Simulation summary

W(CO)6 on the bare TiN(100) surface, coverage 0.86 per nm², intact by vdW-DF2 => shortest bond from adsorbate C to surface Ti 2.22 Å
pristine m-ZrO2(-111), ordered monolayer of the thiol C10H5F17S (R-SH → RS* + H*, R = 1H,1H,2H,2H-perfluorodecyl, H* on a surface anion), 3.38 molecules per nm², 3 per cell by BEEF-vdW on rev-vdW-DF2 geometries (remark: this kind of calculation missed its lab check; such changes were mostly too negative; protons moved, so the layer isn't quite the equation's product) => WF shift vs. uncoated substrate (flat-band vacuum-level step) 0.49 eV
dried amorphous SiO2, with strained, exposed Si and 1.4 free OH per nm², C atom (bonded to 3 H and C; one of 3 alike) of intact adsorbed (2,4-dimethylpentadienyl)(ethylcyclopentadienyl)ruthenium, coverage 0.69 per nm² by r2SCAN on r2SCAN+rVV10 geometries (remark: one small patch, and a learned potential made the glass; the surface is metastable, as it has a lower form) => C Bader charge (ground state) 0.03 e, QTAIM charge of C in the presence of the core hole, including the hole's charge -1.11 e, gain in QTAIM electron population of the adsorbate due to the core hole (exaggerates the charge transfer) 0.07, peak-to-peak variation of the initial-state carbon 1s shift among like atoms 0.27 eV
an O vacancy near the interface of amorphous SiO2 on amorphous InGaZnO4, 5.9 Å into the amorphous SiO2 from interface 2, total charge 0, reaction: Si-Si + HF → Si-F + H-Si by r2SCAN (remark: one path at one site in one model; may include a change elsewhere in the stack; not checked against measurements) => reverse activation energy 2.06 eV
isolated system of one neutral lithium atom and one neutral scandium atom, lowest electronic state found, relative to the separate atoms by scalar-relativistic Hartree-Fock (remark: not checked against measurements) => interaction energy ΔE_int at 0.7 Å 78.60 eV, interaction energy ΔE_int at 0.8 Å 52.77 eV, interaction energy ΔE_int at 0.9 Å 35.16 eV, interaction energy ΔE_int at 1 Å 23.37 eV, interaction energy ΔE_int at 1.1 Å 15.70 eV, interaction energy ΔE_int at 1.2 Å 10.81 eV
clean (0001) facet of Ru, tetrakis(tert-butoxo)hafnium adsorbed on a full inhibitor layer of butanethiol (bound by BuSH → C4H9S* + ½ H2; 5.7 per nm²), less one molecule per cell,, 1.57 nm² cell, gas at 10 Pa by transition-state theory on rev-vdW-DF2//r2SCAN+rVV10 (remark: not checked against measurements; with estimated vibrations) => log10 of the equilibrium fractional coverage by the intact molecule at 250 °C, ignoring reactions -11.0
S/Cu(111) with 4.6 S atoms nm⁻² adsorbed on the originally clean surface, 0.66 nm² cell by rev-vdW-DF2//r2SCAN+rVV10 (remark: r2SCAN+rVV10 missed its lab check on level shifts) => surface work function 5.66 eV, work function change upon surface modification 0.60 eV
molybdenum (#229), free-standing (110) slab, 0.67 nm thick,, 3 atomic layers, 300 K, current along [1-1-1] by r2SCAN (remark: not checked against measurements) => ballistic conductance per unit width at E − E_F = -0.2 eV 14.3 G₀/nm, ballistic conductance per unit width at E − E_F = -0.1 eV 13.5 G₀/nm, ballistic conductance per unit width at E − E_F = +0.1 eV 13.9 G₀/nm, ballistic conductance per unit width at E − E_F = +0.2 eV 14.2 G₀/nm